crystal  symmetry  system  theory  result
intermetallic VMoNi12Ga2  I4/mmm  -  PET-OMat-S (machine-learned potential)  single-crystal elastic constant C44 119.4 GPa; max. Γ phonon freq. (computed cell) 281.1 cm⁻¹; polycrystalline Poisson's ratio ν (Hill average) 0.295; v_L (polycrystal) 5.935 km/s; transverse acoustic velocity v_T in polycrystalline form 3.199 km/s; elastic Debye temperature θ_D 471.8 K
intermetallic NiPd2Sn4  P1  -  DFT-HSE06  N(E) within ~0.4 eV of E_F 0.325 states/eV per atom
InGa3AsSb3  Cm  neutral In vacancy, 32-atom cell  DFT-r2SCAN  N(E) within ~0.4 eV of E_F 0.358 states/eV per atom
intermetallic Pd4Au3(001) slab  Immm  9.9 Å film  EAM (force field)  surface energy 1.56 J/m^2